First-principles data

P4/nmm TaMoN(001) on Fm-3m MgO(100) by r2SCAN+rVV10 with HSE06 band edges (remark: this method failed a lab check: a barrier's change between two metals on one substrate) => E_c − E_F at the interface 1.57 eV, E_F − E_v at the interface 5.13 eV
film of NiSb(10-10) on rhombohedral Al2O3(11-23) by r2SCAN+rVV10 (remark: this method failed a lab check: work of separation) => W_sep 0.713 J/m^2
F-43m GaP(110) on F-43m GaAs(100), fit 2 by r2SCAN+rVV10 with HSE06 band edges => valence-band offset (GaP minus GaAs) -0.281 eV, conduction-band offset (GaP minus GaAs) 0.626 eV
P4/mmm TaRu(111) on P21/c HfO2(111) by r2SCAN+rVV10 (remark: this method failed a lab check: work of separation) => W_sep 2.46 J/m^2